Computed values

formula & symmetry & system & functional & remark & surface formation energy [J/m2] \\
\hline
InTl4Br5 & I4/m, No. 87 & (100) slab, d_slab = 10.3 Å & vdW-DF3-opt1 & doubtful: it includes the strain energy of another functional's geometry & 0.20 \\
ZnHg4Se2Te3 & R3m, No. 160 & (11-20) slab, d_slab = 8.9 Å & HISS & doubtful: it includes the strain energy of another functional's geometry & 0.12 \\
HfNb3C2N2 & Cm & (010) surface, 7.7 Å film & HSE06 & doubtful: it includes the strain energy of another functional's geometry & 3.07 \\
Zn9Ni2Hf3 & Immm, No. 71 & (001) slab, d_slab = 10.9 Å & vdW-DF & doubtful: it includes the strain energy of another functional's geometry & 1.69 \\
Ga2GeSe & I-42d, No. 122 & (110) slab, d_slab = 10.1 Å & optB86b-vdW & doubtful: it includes the strain energy of another functional's geometry & 0.67 \\
PdRb2I6 & I4/m, No. 87 & (101) slab, d_slab = 6.3 Å & BLYP & doubtful: it includes the strain energy of another functional's geometry & 0.01 \\
SnGaCu2La & P4/nmm, No. 129 & (100) slab, d_slab = 4.4 Å & r2SCAN+SOC & doubtful: the cells may differ in a second way, such as a distortion that only some of them made, so their differences needn't come from the stated change & 1.18 \\
AlAuHf & P-62m, No. 189 & (10-10) slab, d_slab = 5.8 Å & PBEsol & - & 2.17 \\
NbCo2 & P63/mmc & (10-10) surface, 12.2 Å film & PBEsol & - & 2.96 \\
Ga2In2STe5 & Cm, No. 8 & (010) slab, d_slab = 8.3 Å & HISS & doubtful: it includes the strain energy of another functional's geometry & 0.25 \\
SnCuNb & Pnma, No. 62 & (010) slab, d_slab = 5.8 Å & r2SCAN & - & 1.63 \\
Pd4Pt & I4/m, No. 87 & (110) slab, d_slab = 13.0 Å & PBEsol & - & 2.03 \\
WCaBa2O6 & C2/m, No. 12 & (010) slab, d_slab = 5.9 Å & WC & doubtful: it includes the strain energy of another functional's geometry & 1.01 \\
BiSnTi4N2 & P-6m2, No. 187 & (11-20) slab, d_slab = 6.4 Å & HSE12 & doubtful: it includes the strain energy of another functional's geometry & 1.35 \\
BiIn2Ti5 & I4/mmm, No. 139 & (100) slab, d_slab = 8.4 Å & HISS & doubtful: it includes the strain energy of another functional's geometry & 1.50 \\
Li2RbF3 & Immm, No. 71 & (100) slab, d_slab = 9.6 Å & SevenNet-l3i5 (machine-learned potential) & - & 0.37 \\
Mo3V3Si2 & R32, No. 155 & (10-10) slab, d_slab = 9.7 Å & r2SCAN & - & 2.98 \\
ScMg4Se5 & I4/mmm, No. 139 & (001) slab, d_slab = 13.7 Å & PET-OMat-S (machine-learned potential) & - & 0.28 \\
TlRb2Br3 & Immm, No. 71 & (001) slab, d_slab = 14.3 Å & PBEsol & - & 0.20 \\
hexagonal delafossite CuYO2 & - & (11-20) slab, d_slab = 3.5 Å & SevenNet-0 (machine-learned potential) & - & 0.75 \\
Ga2Mg6N & Fm-3m, No. 225 & (111) slab, d_slab = 14.9 Å & PBEsol & - & 0.78 \\
Al5Cu4Co & C2/m, No. 12 & (010) slab, d_slab = 8.0 Å & PBEsol & - & 1.67 \\
MnCs2F2Cl4 & I4/mmm, No. 139 & (100) slab, d_slab = 3.4 Å & r2SCAN+rVV10 & doubtful: it includes the strain energy of another functional's geometry & 0.20 \\
Ta2WB2 & P4/mbm & (100) surface, 12.1 Å film & PET-OMat-S (machine-learned potential) & - & 3.51 \\
Al4InRh5 & P4/mmm, No. 123 & (110) slab, d_slab = 8.4 Å & PET-OMat-S (machine-learned potential) & - & 1.62 \\
Mn3Ga2Al & Cmmm & (100) surface, 5.7 Å film & PBEsol & - & 1.93 \\
InAuPdY & F-43m, No. 216 & (110) slab, d_slab = 9.6 Å & HSE06 & doubtful: it includes the strain energy of another functional's geometry & 1.04 \\
Nb5SiAs2 & I4/mcm, No. 140 & (101) slab, d_slab = 11.4 Å & optB88-vdW & doubtful: it includes the strain energy of another functional's geometry & 1.88 \\
Mo6WNb3 & P2_1/m, No. 11 & (010) slab, d_slab = 9.0 Å & r2SCAN & - & 2.90 \\
Mn2Rh3Ge & P-3m1 & (11-20) surface, 6.4 Å film & HSE06 & doubtful: it includes the strain energy of another functional's geometry & 1.84 \\
Si3CSn2 & Cm, No. 8 & (010) slab, d_slab = 7.7 Å & PET-OMAD-S (machine-learned potential) & - & 1.07 \\
RbHS & P2_1/m, No. 11 & (010) slab, d_slab = 5.0 Å & PBEsol+D3(BJ) & doubtful: it includes the strain energy of another functional's geometry & 0.32 \\